Calculated properties

At the GLLB-SC level, ordered Hf0.5Ti0.5SSe in C2, monoclinic shows a computed bandgap of 2.47 eV. According to HSE06, zirconium tetrachloride in C2/c, monoclinic has a computed bandgap of 4.76 eV.